Simulation summary

At the M06-SX level, Al4In2P5Sb [P3m1, trigonal] shows a calculated lowest direct bandgap of 1.377 eV.

According to HSE06, Ga2InN5Sc2 [I4mm, tetragonal] has a calculated lowest direct bandgap of 1.563 eV and a median photon energy hν for optical transitions of 6.705 eV.

According to HSE06, AgHg2S2ScSe2 [P1, triclinic] has a calculated lowest direct bandgap of 1.715 eV.

At the TPSSh level, CdGeRb2Te4 [I-42m, tetragonal] shows a calculated lowest direct bandgap of 1.505 eV.

At the RS-DDH level, C13H10N4Te5 [C2, monoclinic] (+1.5% (010) biaxial strain) shows a calculated lowest direct bandgap of 2.660 eV.

At the evGW0@r²SCAN level, Ge3N8Si3 [R3, rhombohedral] (+0.75% (0001) biaxial strain) shows a calculated lowest direct bandgap of 5.044 eV.

At the HSE06 level, Cl6IRb [R-3m, rhombohedral] shows a calculated lowest direct bandgap of 2.492 eV and a median photon energy hν for optical transitions of 4.711 eV.

According to HSE06, Cd3S2Te [Cm, monoclinic] has a calculated lowest direct bandgap of 1.379 eV and a hole effective mass (harmonic mean over directions) of 0.334 m_e.